According to r2SCAN+rVV10, BaSrMgAsP [Cmc21] has a pressure coefficient of the band gap dE_g/dP of -58.6 meV/GPa, a computed band-gap deformation potential dE_g/d ln V of 2.45 eV, a computed direct-gap volume deformation potential aV of 2.04 eV and a bulk modulus −V(∂P/∂V) of 41.8 GPa. According to r2SCAN+U, TlSr3NiO6 [C2/c] has a computed minimum vertical gap between the valence and conduction bands of 1.06 eV and a bandgap calculated with spin–orbit coupling (SOC) of 0.92 eV. According to r2SCAN+rVV10, C12H6N4O2Zn [Pc] has an average volume per atom of 10.4 A^3/atom. According to r²SCAN, ordered Cu2Br0.5Cl2.5 [Pmmn] has a magnetic moment per atom of 0.20 Bohr magnetons per atom. According to r2SCAN with spin–orbit coupling, Ca4BiSbS [Cmcm] has a SOC-induced valence-band spin splitting of 0.00 meV, a spin-splitting parameter α of the valence band of 0.00 eV Å, a SOC-induced conduction-band spin splitting of 0.00 meV and a k-linear conduction-band spin-splitting coefficient of 0.00 eV Å. According to r2SCAN+rVV10, NaHgAuSe2 [Pccm] has a minimum gold–selenium bond distance d_min of 2.43 Å, a minimum mercury–selenium bond distance d_min of 2.71 Å and a minimum sodium–selenium bond distance d_min of 2.94 Å. At the r²SCAN level, Zr2Pd2Cu [P4/mbm] shows a reflectance dip wavelength of 450 nm and a reflectance at the dip minimum of 48 %. At the r2SCAN+rVV10 level, Ba2AgUS5 [Cmc2_1] shows a m*h,∥c of 1.3 m_e, an effective hole mass parallel to a of 1.7 m_e and an effective hole mass parallel to b of 27 m_e. According to HSE, Bi3Ir3O11 [Pn-3] has a computed electronic band gap of 0.00 eV. According to r2SCAN+rVV10 shifted to the HSE06 gap, ordered K0.5Li0.5PaS3 [R3] has a refractive index extrapolated to infinite wavelength of 2.62, an ε∞ of 6.87, a 589 nm refractive index of 3.07, a Δn(λ → ∞) of 0.030, a double refraction for 589 nm light of 0.042 and an E_onset (direct absorption, α = 1/μm) of 2.54 eV. At the r²SCAN level, the 193Ir Mössbauer spectrum of La2IrGa8 [P4/mmm] shows an Ir Mössbauer isomer shift with respect to iridium metal of -0.04 mm/s. At the r2SCAN+U level, Ho2Cu2O5 [Pna2_1] shows a minimum copper–oxygen bond distance d_min of 1.93 Å and a minimum holmium–oxygen bond distance d_min of 2.20 Å. According to r²SCAN, Rh5Sb [Cmmm] has a density of states at the Fermi level of 1.07 per eV per atom. According to r²SCAN, Pd8AuSi2 [P1] has an average Pd Bader charge of -0.23 e, an average Au Bader charge of -0.20 e and an average Si Bader charge of 1.02 e. At the r2SCAN with spin–orbit coupling level, Co3Rh2Pt2 [C2/m] shows a magnetocrystalline anisotropy K of 2.58 MJ/m³, a MCA energy of 0.50 meV per magnetic atom, a magnetocrystalline anisotropy field μ₀H_A of 6.2 T, a κ (magnetic hardness) of 1.72, an upper limit of the energy product of 219 kJ/m³ and a spin contribution to the magnetization of 1.05 T. At the r²SCAN level, Mg3Pt4Cu [P4/mmm] shows an absorptive part of the interband relative permittivity at 3 eV of 11 and an absorptive part of the interband relative permittivity at 5 eV of 6.3. At the r²SCAN level, CaLa5Au6 [Immm] shows a volume-normalized absorption cross section of a small nanosphere in water (400–700 nm) of 36 μm²/μm³ and a volume-normalized absorption cross section of a small nanosphere in water (700–1350 nm) of 6.9 μm²/μm³. At the r2SCAN+U level, Ni2Si(P2O7)2 [C2/c] shows an elastic tensor component C11 of 171 GPa, an elastic tensor component C12 of 49.0 GPa, an elastic tensor component C13 of 55.7 GPa, an elastic tensor component C22 of 119 GPa, an elastic tensor component C23 of 39.4 GPa and an elastic tensor component C33 of 156 GPa. According to r²SCAN, Ba2Mg6Si3 [P-62m] has a minimum magnesium–silicon bond distance d_min of 2.68 Å and a minimum barium–magnesium bond distance d_min of 3.50 Å. According to r²SCAN, Ti10GeBi6 [P-31m] has a magnetic moment per atom of 0.03 Bohr magnetons per atom. According to r²SCAN, Mg3Pt2Ga3 [Cmcm] has a lightness (L*) of 87, an a* of -3, a b* (CIELAB color) of 12 and a C* (CIELAB color) of 13. According to r2SCAN+rVV10, CsHf2Br9 [P2/c] has a Vzz(Cs) of 1.75 ×10²¹ V/m², an asymmetry parameter of the electric field gradient at Cs of 0.21, a magnitude of CQ(Cs) of 0.145 MHz, a Cs NQR frequency ν_NQR (highest line) of 0.031 MHz, a Vzz(Hf) of 4.37 ×10²¹ V/m² and an asymmetry parameter of the electric field gradient at Hf of 0.49. At the r²SCAN level, NaSrIrH6 [F-43m] shows a minimum iridium–hydrogen bond distance d_min of 1.67 Å, a minimum sodium–hydrogen bond distance d_min of 2.64 Å and a minimum strontium–hydrogen bond distance d_min of 2.64 Å. At the r2SCAN+rVV10 level, PbInSe2Br [P2_1/m] shows a Vzz(Pb) of -15.5 ×10²¹ V/m², an asymmetry parameter of the electric field gradient at Pb of 0.42, a Vzz(In) of -13.7 ×10²¹ V/m², an asymmetry parameter of the electric field gradient at In of 0.85, a magnitude of CQ(In) of 256 MHz and an In NQR frequency ν_NQR (highest line) of 40.0 MHz.